Crystal	Case	Functional	Remark	Result
indium zinc oxide (amorphous, 2 In per 1 Zn)	O atom (neighbours In at 2.02 Å (which has 5 O), In at 2.10 Å (6 O), In at 2.13 Å (6 O)), defect-free, melt-quenched sample 7, broadened by 1 eV, energy scale aligned to the experimental peak of ZnO	r2SCAN with half a core hole	not checked against measurements; a learned potential made the glass	oxygen K-edge photoabsorption cross section at peak 1 of 3 1.05 Mb; O K-edge XAS intensity at the top of peak 2 of 3 (as a cross section) 0.92 Mb; O K-edge XANES peak cross-section (peak 3 of 3) 0.48 Mb
gallium zinc oxide (amorphous, 2 Ga per 1 Zn)	O atom (neighbours Ga at 1.89 Å (which has 4 O), Ga at 1.91 Å (5 O), Ga at 1.98 Å (5 O), Zn at 2.12 Å (4 O); 3.74 Å from the defect) at an O vacancy (charge +2; the missing O was bonded to 2 Ga and 1 Zn; nearest metals Zn at 2.2 Å, Ga at 2.9 Å, Ga at 3.4 Å, Ga at 3.4 Å and Zn at 3.4 Å), broadened by 1 eV, energy scale aligned to the experimental peak of ZnO	r2SCAN with a full core hole	not checked against measurements; a learned potential made the glass; includes a lasting rearrangement of the glass	oxygen K-edge photoabsorption cross section at peak 1 of 3 1.42 Mb; O K-edge XAS intensity at the top of peak 2 of 3 (as a cross section) 0.77 Mb; O K-edge XANES peak cross-section (peak 3 of 3) 0.67 Mb
amorphous In-Ga-Zn-O (In:Ga:Zn = 1:1:2)	O atom (neighbours Ga at 1.81 Å (which has 4 O), Zn at 1.96 Å (4 O), In at 2.02 Å (5 O)), defect-free, melt-quenched sample 8, broadened by 1 eV, energy scale aligned to the experimental peak of ZnO	LAK with a full core hole on r2SCAN geometries	not checked against measurements; a learned potential made the glass	O K-edge XANES peak cross-section (only peak) 1.08 Mb
amorphous In-Ga-Zn-O (In:Ga:Zn = 3:2:1)	O atom (neighbours Ga at 1.87 Å (which has 4 O), Zn at 1.91 Å (3 O), In at 2.18 Å (5 O), In at 2.48 Å (6 O); 2.47 Å from the defect) at an O vacancy (charge +2; the missing O was bonded to 2 In, 1 Ga and 1 Zn; nearest metals In at 2.3 Å, In at 2.3 Å, Ga at 2.3 Å, Zn at 2.4 Å and Ga at 3.6 Å), broadened by 1 eV, energy scale aligned to the experimental peak of ZnO	LAK with a full core hole on r2SCAN geometries	not checked against measurements; a learned potential made the glass; includes a lasting rearrangement of the glass	oxygen K-edge photoabsorption cross section at peak 1 of 2 1.47 Mb; O K-edge XAS intensity at the top of peak 2 of 2 (as a cross section) 0.70 Mb
amorphous In-Ga-Zn oxide (In:Ga:Zn = 2:1:3)	O atom (neighbours Ga at 1.86 Å (which has 4 O), Zn at 1.99 Å (4 O), Zn at 2.09 Å (4 O), In at 2.18 Å (6 O)), defect-free, quenched sample 7, 1 eV broadening, energy scale calibrated to ZnO's measured peak	LAK with a full core hole on r2SCAN geometries	not checked against measurements; a learned potential made the glass	O K-edge XANES peak cross-section (only peak) 1.35 Mb
gallium zinc oxide (amorphous, 5 Ga per 1 Zn)	mean spectrum of 8 random O atoms, defect-free, melt-quenched sample 8, broadened by 1 eV, energy scale aligned to the experimental peak of ZnO	r2SCAN with a full core hole	not checked against measurements; a learned potential made the glass	O K-edge XANES peak cross-section (only peak) 1.07 Mb
amorphous In-Ga oxide (In:Ga = 1:2)	O atom (neighbours Ga at 1.83 Å (which has 4 O), In at 2.06 Å (5 O), In at 2.15 Å (5 O)), defect-free, quenched sample 5, 1 eV broadening, energy scale calibrated to ZnO's measured peak	r2SCAN with half a core hole	not checked against measurements; a learned potential made the glass	oxygen K-edge photoabsorption cross section at peak 1 of 5 1.08 Mb; O K-edge XAS intensity at the top of peak 2 of 5 (as a cross section) 1.05 Mb; O K-edge XANES peak cross-section (peak 3 of 5) 0.80 Mb; O K-edge XAS intensity at the top of peak 4 of 5 (as a cross section) 0.47 Mb; O K-edge XAS intensity at the top of peak 5 of 5 (as a cross section) 0.50 Mb
gallium zinc oxide (amorphous, 1 Ga per 5 Zn)	O atom (neighbours Zn at 1.89 Å (which has 4 O), Zn at 1.97 Å (4 O), Zn at 2.01 Å (4 O), Zn at 2.06 Å (5 O)), defect-free, melt-quenched sample 1, broadened by 1 eV, energy scale aligned to the experimental peak of ZnO	r2SCAN with half a core hole	not checked against measurements; a learned potential made the glass	oxygen K-edge photoabsorption cross section at peak 1 of 2 1.20 Mb; O K-edge XAS intensity at the top of peak 2 of 2 (as a cross section) 0.51 Mb
amorphous In-Ga-Zn-O (In:Ga:Zn = 2:3:1)	O atom (neighbours Ga at 1.81 Å (which has 4 O), In at 2.14 Å (5 O), In at 2.17 Å (4 O); 3.38 Å from the defect) at an O vacancy (charge 0; the missing O was bonded to 3 In; nearest metals In at 1.8 Å, In at 2.0 Å, In at 2.5 Å, Zn at 3.4 Å and Ga at 3.5 Å), broadened by 1 eV, energy scale aligned to the experimental peak of ZnO	r2SCAN with a full core hole	not checked against measurements; a learned potential made the glass	oxygen K-edge photoabsorption cross section at peak 1 of 3 0.88 Mb; O K-edge XAS intensity at the top of peak 2 of 3 (as a cross section) 0.96 Mb; O K-edge XANES peak cross-section (peak 3 of 3) 0.52 Mb
a-InGaZnO4 (cooling rate 270 K/ps)	O atom (neighbours Zn at 1.87 Å (which has 3 O), Ga at 1.94 Å (5 O), In at 2.18 Å (6 O), Ga at 2.20 Å (5 O); 2.79 Å from the defect) at an O vacancy (charge +2; the missing O was bonded to 1 Ga and 2 Zn; nearest metals Zn at 2.2 Å, Zn at 2.4 Å, Ga at 2.5 Å, Ga at 2.7 Å and Ga at 2.7 Å), broadened by 1 eV, energy scale aligned to the experimental peak of ZnO	LAK with a full core hole on r2SCAN geometries	not checked against measurements; a learned potential made the glass; includes a lasting rearrangement of the glass	oxygen K-edge photoabsorption cross section at peak 1 of 2 1.30 Mb; O K-edge XAS intensity at the top of peak 2 of 2 (as a cross section) 0.51 Mb
indium zinc oxide (amorphous, 1 In per 2 Zn)	O atom (neighbours Zn at 2.01 Å (which has 4 O), Zn at 2.03 Å (4 O), In at 2.21 Å (6 O), In at 2.23 Å (5 O)), defect-free, melt-quenched sample 2, broadened by 1 eV, energy scale aligned to the experimental peak of ZnO	r2SCAN with a full core hole	not checked against measurements; a learned potential made the glass	oxygen K-edge photoabsorption cross section at peak 1 of 3 1.03 Mb; O K-edge XAS intensity at the top of peak 2 of 3 (as a cross section) 0.67 Mb; O K-edge XANES peak cross-section (peak 3 of 3) 0.47 Mb
indium gallium oxide (amorphous, 2 In per 1 Ga)	O atom (of a hydroxyl; neighbours Ga at 1.98 Å (which has 5 O), Ga at 2.10 Å (5 O), In at 2.14 Å (6 O); H at 1.005 Å; 1.01 Å from the defect) at interstitial H (charge +1; as a hydroxyl; nearest metals Ga at 2.5 Å, Ga at 2.6 Å, In at 2.7 Å, In at 2.8 Å and In at 2.9 Å), broadened by 1 eV, energy scale aligned to the experimental peak of ZnO	LAK with a full core hole on r2SCAN geometries	not checked against measurements; a learned potential made the glass	oxygen K-edge photoabsorption cross section at peak 1 of 3 0.85 Mb; O K-edge XAS intensity at the top of peak 2 of 3 (as a cross section) 1.15 Mb; O K-edge XANES peak cross-section (peak 3 of 3) 1.00 Mb
amorphous In-Ga-Zn-O (In:Ga:Zn = 2:1:1)	O atom (neighbours Ga at 1.91 Å (which has 4 O), Zn at 1.96 Å (4 O), In at 2.24 Å (6 O), In at 2.33 Å (6 O); 2.3 Å from the defect) at an O vacancy (charge +2; the missing O was bonded to 1 In and 2 Ga; nearest metals In at 2.0 Å, Ga at 2.6 Å, Ga at 2.7 Å, Zn at 3.1 Å and Zn at 3.3 Å), broadened by 1 eV, energy scale aligned to the experimental peak of ZnO	r2SCAN with half a core hole	not checked against measurements; a learned potential made the glass	oxygen K-edge photoabsorption cross section at peak 1 of 5 0.91 Mb; O K-edge XAS intensity at the top of peak 2 of 5 (as a cross section) 0.82 Mb; O K-edge XANES peak cross-section (peak 3 of 5) 0.88 Mb; O K-edge XAS intensity at the top of peak 4 of 5 (as a cross section) 0.78 Mb; O K-edge XAS intensity at the top of peak 5 of 5 (as a cross section) 0.49 Mb
indium zinc oxide (amorphous, 1 In per 3 Zn)	O atom (neighbours Zn at 1.96 Å (which has 4 O), Zn at 2.01 Å (4 O), Zn at 2.03 Å (4 O), In at 2.14 Å (5 O)), defect-free, melt-quenched sample 7, broadened by 1 eV, energy scale aligned to the experimental peak of ZnO	LAK with a full core hole on r2SCAN geometries	not checked against measurements; a learned potential made the glass	oxygen K-edge photoabsorption cross section at peak 1 of 3 1.20 Mb; O K-edge XAS intensity at the top of peak 2 of 3 (as a cross section) 0.90 Mb; O K-edge XANES peak cross-section (peak 3 of 3) 0.46 Mb
amorphous In-Zn oxide (In:Zn = 1:5)	O atom (neighbours Zn at 1.96 Å (which has 5 O), Zn at 2.00 Å (4 O), In at 2.10 Å (5 O), In at 2.35 Å (6 O)), defect-free, quenched sample 6, 1 eV broadening, energy scale calibrated to ZnO's measured peak	LAK with a full core hole on r2SCAN geometries	not checked against measurements; a learned potential made the glass	oxygen K-edge photoabsorption cross section at peak 1 of 3 0.89 Mb; O K-edge XAS intensity at the top of peak 2 of 3 (as a cross section) 0.64 Mb; O K-edge XANES peak cross-section (peak 3 of 3) 0.60 Mb
amorphous In-Ga-Zn-O (In:Ga:Zn = 4:2:3)	O atom (neighbours Ga at 1.86 Å (which has 4 O), Ga at 1.88 Å (5 O), Zn at 2.04 Å (5 O), Ga at 2.31 Å (5 O)), defect-free, melt-quenched sample 6, broadened by 1 eV, energy scale aligned to the experimental peak of ZnO	r2SCAN with a full core hole	not checked against measurements; a learned potential made the glass	oxygen K-edge photoabsorption cross section at peak 1 of 2 1.30 Mb; O K-edge XAS intensity at the top of peak 2 of 2 (as a cross section) 0.83 Mb
amorphous In-Ga-Zn-O (In:Ga:Zn = 3:1:2)	O atom (neighbours Ga at 1.81 Å (which has 4 O), Zn at 2.00 Å (4 O), In at 2.22 Å (6 O)), defect-free, melt-quenched sample 5, broadened by 1 eV, energy scale aligned to the experimental peak of ZnO	LAK with a full core hole on r2SCAN geometries	not checked against measurements; a learned potential made the glass	oxygen K-edge photoabsorption cross section at peak 1 of 4 0.86 Mb; O K-edge XAS intensity at the top of peak 2 of 4 (as a cross section) 0.87 Mb; O K-edge XANES peak cross-section (peak 3 of 4) 0.73 Mb; O K-edge XAS intensity at the top of peak 4 of 4 (as a cross section) 0.53 Mb
indium gallium oxide (amorphous, 1 In per 5 Ga)	O atom (of a hydroxyl; neighbours Ga at 1.87 Å (which has 4 O), In at 2.19 Å (5 O); H at 0.999 Å; 1.0 Å from the defect) at interstitial H (charge +1; as a hydroxyl; nearest metals Ga at 2.4 Å, In at 2.6 Å, Ga at 2.7 Å, Ga at 2.9 Å and Ga at 3.0 Å), broadened by 1 eV, energy scale aligned to the experimental peak of ZnO	r2SCAN with a full core hole	not checked against measurements; a learned potential made the glass	O K-edge XANES peak cross-section (only peak) 1.65 Mb
amorphous In-Ga-Zn oxide (In:Ga:Zn = 4:1:1)	O atom (neighbours In at 2.00 Å (which has 5 O), In at 2.12 Å (5 O), In at 2.15 Å (6 O)), defect-free, quenched sample 6, 1 eV broadening, energy scale calibrated to ZnO's measured peak	r2SCAN with half a core hole	not checked against measurements; a learned potential made the glass	oxygen K-edge photoabsorption cross section at peak 1 of 4 0.91 Mb; O K-edge XAS intensity at the top of peak 2 of 4 (as a cross section) 0.68 Mb; O K-edge XANES peak cross-section (peak 3 of 4) 1.03 Mb; O K-edge XAS intensity at the top of peak 4 of 4 (as a cross section) 0.59 Mb
amorphous Ga2O3	O atom (neighbours Ga at 1.84 Å (which has 4 O), Ga at 1.90 Å (5 O), Ga at 2.01 Å (5 O)), defect-free, quenched sample 7, 1 eV broadening, energy scale calibrated to ZnO's measured peak	r2SCAN with half a core hole	not checked against measurements; a learned potential made the glass	oxygen K-edge photoabsorption cross section at peak 1 of 4 0.98 Mb; O K-edge XAS intensity at the top of peak 2 of 4 (as a cross section) 0.82 Mb; O K-edge XANES peak cross-section (peak 3 of 4) 1.13 Mb; O K-edge XAS intensity at the top of peak 4 of 4 (as a cross section) 0.63 Mb
gallium zinc oxide (amorphous, 1 Ga per 1 Zn)	O atom (of a hydroxyl; neighbours Ga at 1.89 Å (which has 4 O), Zn at 2.01 Å (4 O), Zn at 2.25 Å (4 O); H at 1.011 Å; 1.01 Å from the defect) at interstitial H (charge +1; as a hydroxyl; nearest metals Ga at 2.3 Å, Zn at 2.4 Å, Zn at 2.5 Å, Ga at 2.7 Å and Ga at 2.8 Å), broadened by 1 eV, energy scale aligned to the experimental peak of ZnO	r2SCAN with half a core hole	not checked against measurements; a learned potential made the glass	O K-edge XANES peak cross-section (only peak) 1.68 Mb
amorphous In-Zn oxide (In:Zn = 5:1)	O atom (neighbours Zn at 1.94 Å (which has 4 O), In at 2.02 Å (6 O), In at 2.08 Å (6 O)), defect-free, quenched sample 3, 1 eV broadening, energy scale calibrated to ZnO's measured peak	LAK with a full core hole on r2SCAN geometries	not checked against measurements; a learned potential made the glass	oxygen K-edge photoabsorption cross section at peak 1 of 4 0.78 Mb; O K-edge XAS intensity at the top of peak 2 of 4 (as a cross section) 0.73 Mb; O K-edge XANES peak cross-section (peak 3 of 4) 0.69 Mb; O K-edge XAS intensity at the top of peak 4 of 4 (as a cross section) 0.38 Mb